Simulation summary

| Compound | Space group | System | Functional | Remark | Specific surface energy [J/m^2] |
|---|---|---|---|---|---|
| GeSe<sub>2</sub>Sn (010) surface | Pmn2<sub>1</sub>, No. 31 | - | r2SCAN+rVV10 | - | 0.3 |
| GeP (120) surface | P4<sub>2</sub>/m, No. 84 | - | r²SCAN | - | 0.5 |
| GaInSSe (10-13) surface | P6<sub>3</sub>mc, No. 186 | - | r2SCAN+rVV10 | may be polar | 0.7 |
| Bi<sub>2</sub>OSr<sub>3</sub> (110) surface | Cmcm, No. 63 | - | r2SCAN+rVV10 | - | 0.7 |
| AsRhSb (100) surface | P2<sub>1</sub>/c, No. 14 | - | r²SCAN | - | 1.1 |
| K3Zn7InSn6Sb10 | R3c | (02-21) surface | r²SCAN | - | 0.4 |
| CaHgSi (110) surface | F-43m, No. 216 | - | r2SCAN+rVV10 | - | 0.8 |
| Cu4Se5S | Pmmn | (101) surface | r²SCAN | - | 0.3 |
| ZnMoO4 | P-1 | (011) surface | r²SCAN | - | 0.4 |
| BrIK<sub>2</sub>Na<sub>2</sub>Sb<sub>2</sub>Sn<sub>2</sub> (11-23) surface | R3m, No. 160 | - | r2SCAN+rVV10 | may be polar | 0.5 |
| CuK<sub>5</sub>O<sub>4</sub> (10-1) surface | P2<sub>1</sub>/c, No. 14 | - | r2SCAN+U | - | 0.5 |
| CCa<sub>4</sub>OPb<sub>2</sub>Tm<sub>2</sub> (001) surface | P4/mmm, No. 123 | - | r²SCAN | - | 0.9 |
| Be<sub>2</sub>Fe<sub>2</sub>RuSi<sub>3</sub> (112) surface | P4/mmm, No. 123 | non-spin-polarized | r²SCAN | - | 2.1 |
| huntite C<sub>4</sub>CaMg<sub>3</sub>O<sub>12</sub> (10-11) surface | - | - | r²SCAN | - | 0.6 |
| Bi<sub>2</sub>Sb<sub>2</sub>Sn (01-15) surface | R-3m, No. 166 | - | r2SCAN+rVV10 | - | 0.4 |
| O<sub>8</sub>Pb<sub>6</sub>Ti (100) surface | P2<sub>1</sub>/c, No. 14 | - | r²SCAN | - | 0.0 |
| O<sub>6</sub>Sr<sub>2</sub>TaTi (111) surface | Fm-3m, No. 225 | - | r²SCAN | - | 1.6 |
| CsAu5Ga8 | Cmmm | (010) surface | r2SCAN+rVV10 | - | 0.3 |
| OsPTa (112) surface | Pnma, No. 62 | - | r²SCAN | - | 2.0 |
| BCPSi (11-20) surface | P3m1, No. 156 | - | r²SCAN | - | 2.6 |
| Ni2Be6Si | I41/amd | (114) surface, no spin | r²SCAN | - | 2.2 |
| SrLaRu2O6 | Pmn21 | (111) surface | r²SCAN | - | 1.5 |
| O3-CoNaO<sub>2</sub> (10-14) surface | R-3m, No. 166 | non-spin-polarized | r2SCAN+U | - | 1.2 |
| Al<sub>2</sub>B<sub>8</sub>Co<sub>7</sub>Fe<sub>2</sub> (010) surface | Immm, No. 71 | - | r²SCAN | - | 2.2 |